Calculated properties

compound  system  method  remark  bond dissociation energy at 0 K [eV]
gas-phase dissociation MgCp(SiH3) → MgCp + SiH3  -  ωB97M-V//ωB97X-D3(BJ)  not checked against measurements  2.74
the gas-phase dissociation SiMe2F(NHSiMe3) → SiMe2(NHSiMe3) + F  -  CCSD(T)//ωB97X-D3(BJ)  not checked against measurements  6.97
gas-phase dissociation GaMe2(iPr-amd) → GaMe(iPr-amd) + CH3  iPr-amd: N,N'-diisopropylacetamidinato  ωB97M-V//ωB97X-D3(BJ)  not checked against measurements  3.36
gas-phase dissociation SePhCl → SeCl + Ph  -  PBE0-D3(BJ)//ωB97X-D3(BJ)  not checked against measurements  3.06
gas-phase dissociation AuCl(PMe3) → AuCl + PMe3  -  CCSD(T)//ωB97X-D3(BJ)  not checked against measurements  3.13
the gas-phase dissociation NbCl5(NMe3) → NbCl4(NMe3) + Cl  -  B2GP-PLYP-D3(BJ)//ωB97X-D3(BJ)  not checked against measurements  2.87
gas-phase dissociation FeCpEt(CO)2 → FeCp(CO)2 + C2H5  -  r²SCAN-D4//ωB97X-D3(BJ)  not checked against measurements  1.61
gas-phase dissociation TeMePh → TePh + CH3  -  CCSD(T)//ωB97X-D3(BJ)  not checked against measurements  2.16